According to RPBE on r2SCAN geometries, Hf diffusing by the vacancy mechanism in AlIr (Pm-3m) (starting from Hf on Ir's site and a vacancy of Ir, whose lowest pair has Hf moved to Al's site) (remark: not checked against measurements; may not be converged with the cell's size; the host rearranges differently round the pair and the lone vacancy) has a solute–vacancy binding enthalpy at 0 K (positive when the pair is bound) of 0.41 eV.

According to DFT (r2SCAN), Rh migration by the vacancy mechanism in TaN (P-6m2) (on Ta's site, paired with a vacancy of Ta) (remark: not checked against measurements) has a solute–vacancy binding enthalpy at 0 K (positive when the pair is bound) of 0.87 eV.

According to PBEsol on r2SCAN geometries, Ir diffusing by the vacancy mechanism in TiB2 (P6/mmm) (on Ti's site, paired with a vacancy of Ti) (remark: not checked against measurements; may not be converged with the cell's size) has a solute–vacancy binding enthalpy at 0 K (positive when the pair is bound) of 0.90 eV.

According to DFT (r2SCAN), Co migration by the vacancy mechanism in ZrC (Fm-3m) (on Zr's site, paired with a vacancy of Zr) (remark: not checked against measurements) has a solute–vacancy binding enthalpy at 0 K (positive when the pair is bound) of 2.48 eV.

According to optB86b-vdW on r2SCAN geometries, Be diffusing by the vacancy mechanism in TiN (Fm-3m) (on N's site, paired with a vacancy of N) (remark: not checked against measurements) has a solute–vacancy binding enthalpy at 0 K (positive when the pair is bound) of 0.06 eV.

According to DFT (r2SCAN), Pt diffusing by the vacancy mechanism in MoC (P-6m2) (on C's site, paired with a vacancy of C) (remark: not checked against measurements; the host rearranges differently round the pair and the lone vacancy) has a solute–vacancy binding enthalpy at 0 K (positive when the pair is bound) of 1.05 eV.

At the RPBE on r2SCAN geometries level, vanadium diffusing by the vacancy mechanism in Al2Cu (I4/mcm) (on Al's site, paired with a vacancy of Al) (remark: not checked against measurements) shows a solute–vacancy binding enthalpy at 0 K (positive when the pair is bound) of 0.58 eV.

At the PBEsol on r2SCAN geometries level, Pd migration by the vacancy mechanism in NbC (Fm-3m) (on Nb's site, paired with a vacancy of Nb) (remark: not checked against measurements; the ideal crystal is unstable in this method) shows a solute–vacancy binding enthalpy at 0 K (positive when the pair is bound) of 0.10 eV.

According to PBEsol on r2SCAN geometries, Sn diffusing by the vacancy mechanism in RhSi (Pnma) (on Si's site, paired with a vacancy of Si, axes b < a < c) (remark: not checked against measurements) has a solute–vacancy binding enthalpy at 0 K (positive when the pair is bound) of 0.32 eV.

At the RPBE on r2SCAN geometries level, Si migration by the vacancy mechanism in Ta2AlC (P63/mmc) (on Al's site, paired with a vacancy of Al) (remark: not checked against measurements) shows a solute–vacancy binding enthalpy at 0 K (positive when the pair is bound) of 0.18 eV.

According to PBEsol on r2SCAN geometries, In diffusing by the vacancy mechanism in Mo3Si (Pm-3n) (on Mo's site, paired with a vacancy of Mo) (remark: not checked against measurements) has a solute–vacancy binding enthalpy at 0 K (positive when the pair is bound) of 1.68 eV.

At the RPBE on r2SCAN geometries level, Sn diffusing by the vacancy mechanism in W2C (P-31m) (on W's site, paired with a vacancy of W) (remark: not checked against measurements; the host rearranges differently round the pair and the lone vacancy) shows a solute–vacancy binding enthalpy at 0 K (positive when the pair is bound) of 1.38 eV.

At the RPBE on r2SCAN geometries level, Sc diffusing by the vacancy mechanism in AlTi2N (P6_3/mmc) (on Al's site, paired with a vacancy of Al) (remark: not checked against measurements) shows a solute–vacancy binding enthalpy at 0 K (positive when the pair is bound) of -0.01 eV.

At the DFT (r2SCAN) level, Pt migration by the vacancy mechanism in NbN (P-6m2) (on N's site, paired with a vacancy of N) (remark: not checked against measurements) shows a solute–vacancy binding enthalpy at 0 K (positive when the pair is bound) of 0.76 eV.

At the PBEsol on r2SCAN geometries level, Bi diffusing by the vacancy mechanism in MoP (P-6m2) (on P's site, paired with a vacancy of P) (remark: not checked against measurements) shows a solute–vacancy binding enthalpy at 0 K (positive when the pair is bound) of 0.17 eV.

At the PBEsol on r2SCAN geometries level, W migration by the vacancy mechanism in TaB2 (P6/mmm) (on Ta's site, paired with a vacancy of Ta) (remark: not checked against measurements) shows a solute–vacancy binding enthalpy at 0 K (positive when the pair is bound) of 0.17 eV.

According to optB86b-vdW on r2SCAN geometries, Cd diffusing by the vacancy mechanism in Pd2Si (P-62m) (on Pd's site, paired with a vacancy of Pd) (remark: not checked against measurements) has a solute–vacancy binding enthalpy at 0 K (positive when the pair is bound) of 0.13 eV.

At the RPBE on r2SCAN geometries level, Cd diffusing by the vacancy mechanism in Nb4N3 (I4/mmm) (on Nb's site, paired with a vacancy of Nb) (remark: not checked against measurements) shows a solute–vacancy binding enthalpy at 0 K (positive when the pair is bound) of 0.34 eV.

At the RPBE on r2SCAN geometries level, K migration by the vacancy mechanism in HfB2 (P6/mmm) (on Hf's site, paired with a vacancy of Hf) (remark: not checked against measurements; may not be converged with the cell's size) shows a solute–vacancy binding enthalpy at 0 K (positive when the pair is bound) of -0.48 eV.

At the RPBE on r2SCAN geometries level, Sb migration by the vacancy mechanism in NbAl3 (I4/mmm) (on Al's site, paired with a vacancy of Al) (remark: not checked against measurements) shows a solute–vacancy binding enthalpy at 0 K (positive when the pair is bound) of 0.74 eV.

At the RPBE on r2SCAN geometries level, Zr diffusing by the vacancy mechanism in Nb2N (P-31m) (on Nb's site, paired with a vacancy of Nb) (remark: not checked against measurements) shows a solute–vacancy binding enthalpy at 0 K (positive when the pair is bound) of 0.02 eV.

According to DFT (r2SCAN), Cd migration by the vacancy mechanism in Ni2Si (Pnma) (on Ni's site, paired with a vacancy of Ni, axes b < a < c) (remark: not checked against measurements) has a solute–vacancy binding enthalpy at 0 K (positive when the pair is bound) of 0.37 eV.

According to optB86b-vdW on r2SCAN geometries, Na diffusing by the vacancy mechanism in NiSi2 (Fm-3m) (on Si's site, paired with a vacancy of Si) (remark: not checked against measurements) has a solute–vacancy binding enthalpy at 0 K (positive when the pair is bound) of 0.08 eV.

According to DFT (r2SCAN), Co diffusing by the vacancy mechanism in AlRh (Pm-3m) (on Al's site, paired with a vacancy of Al) (remark: not checked against measurements) has a solute–vacancy binding enthalpy at 0 K (positive when the pair is bound) of -0.09 eV.

At the DFT (r2SCAN) level, Ca diffusing by the vacancy mechanism in AlTi2C (P6_3/mmc) (on Al's site, paired with a vacancy of Al) (remark: not checked against measurements; a structure wasn't relaxed in its final electronic state) shows a solute–vacancy binding enthalpy at 0 K (positive when the pair is bound) of 0.02 eV.

At the optB86b-vdW on r2SCAN geometries level, Al migration by the vacancy mechanism in TiSi (Pnma) (on Si's site, paired with a vacancy of Si, axes b < c < a) (remark: not checked against measurements) shows a solute–vacancy binding enthalpy at 0 K (positive when the pair is bound) of -0.02 eV.

At the RPBE on r2SCAN geometries level, Zr diffusing by the vacancy mechanism in AlSc (Pm-3m) (on Sc's site, paired with a vacancy of Sc) (remark: not checked against measurements) shows a solute–vacancy binding enthalpy at 0 K (positive when the pair is bound) of 0.07 eV.

At the RPBE on r2SCAN geometries level, Pt migration by the vacancy mechanism in Ru2Al3 (I4/mmm) (on Ru's site, paired with a vacancy of Ru) (remark: not checked against measurements) shows a solute–vacancy binding enthalpy at 0 K (positive when the pair is bound) of 0.18 eV.

At the DFT (r2SCAN) level, Sb diffusing by the vacancy mechanism in TiC (Fm-3m) (on Ti's site, paired with a vacancy of Ti) (remark: not checked against measurements) shows a solute–vacancy binding enthalpy at 0 K (positive when the pair is bound) of 1.58 eV.

At the optB86b-vdW on r2SCAN geometries level, vacancy-assisted diffusion of substitutional Ir on Ti sites in Ti2CN (I4_1/amd) (an ordered alloy) (remark: not checked against measurements) shows a solute–vacancy binding enthalpy at 0 K (positive when the pair is bound) of 0.37 eV.

At the RPBE on r2SCAN geometries level, Nb migration by the vacancy mechanism in Ni2Al3 (P-3m1) (on Ni's site, paired with a vacancy of Ni) (remark: not checked against measurements; may not be converged with the cell's size) shows a solute–vacancy binding enthalpy at 0 K (positive when the pair is bound) of 1.31 eV.

According to RPBE on r2SCAN geometries, Mo migration by the vacancy mechanism in VN (P-6m2) (on V's site, paired with a vacancy of V) (remark: not checked against measurements) has a solute–vacancy binding enthalpy at 0 K (positive when the pair is bound) of 0.42 eV.